Task: estimate the hybrid DFT (HSE06) result for F$_8$Li$_2$SrY (I$\bar{4}$).
Answer: largest absolute integrated magnetization in any F atomic sphere 0.13 Bohr magnetons